## PbTaO3 (Pm-3m)
LDA results
volume: 12.9 A^3/atom